Simulation summary

When Cu6In (space group R-3) is calculated with DFT (r2SCAN), the ρλ product along the least favorable axis is 8.97 ×10⁻¹⁶ Ω m².
We ran DFT (r2SCAN) on AgNiSn2 (space group P-3m1) and found that its Im ε_inter at ħω = 0.5 eV is 70, its Im ε_inter at ħω = 0.75 eV is 46, its Im ε_inter at ħω = 1 eV is 34, its Im ε_inter at ħω = 1.25 eV is 25, its Im ε_inter at ħω = 1.5 eV is 16 and its Im ε_inter at ħω = 2 eV is 17.